Calculated properties

DFT (r2SCAN) run on ZrTi2B6 in #191 finished: electrical resistivity at 300 K = 6.5 μΩ-cm